First-principles data

| Formula | Symmetry | Case | Method | Remark | Result |
|---|---|---|---|---|---|
| ordered HfSTe0.5Se0.5 | Cm | 1/1 SL | DFT-LDA | - | near-Fermi-level density of states (DOS, window half-width ≈ 0.4 eV) 0.146 states/eV per atom |
| PtNi2Cu | P3m1 | - | GGA-PBE | - | near-Fermi-level density of states (DOS, window half-width ≈ 0.4 eV) 1.215 states/eV per atom; DOS spin polarization near EF -61.05 %; largest local spin magnetic moment μ_spin 0.756 μ_B |
| ordered Ti2PI0.5Br0.5 | P-6m2 | 2/2 SL | GGA-PBE | - | near-Fermi-level density of states (DOS, window half-width ≈ 0.4 eV) 0.619 states/eV per atom |
| NiRuSi4 | P4/nmm | 2/2 SL | DFT-LDA | - | near-Fermi-level density of states (DOS, window half-width ≈ 0.4 eV) 0.358 states/eV per atom |
| LiSc | P4/nmm | 4 + 4 superlattice | r²SCAN | - | near-Fermi-level density of states (DOS, window half-width ≈ 0.4 eV) 1.140 states/eV per atom |
| ordered Cd0.5Hg0.5O | P4/mmm | 3/3 SL | GGA-PBE | doubtful | near-Fermi-level density of states (DOS, window half-width ≈ 0.4 eV) 0.115 states/eV per atom |
| HfTiNb2N4 | P2/m | - | GGA-PBE | - | near-Fermi-level density of states (DOS, window half-width ≈ 0.4 eV) 0.415 states/eV per atom |
| Pt3As | I4/mmm | - | LDA (VWN) | - | near-Fermi-level density of states (DOS, window half-width ≈ 0.4 eV) 0.583 states/eV per atom |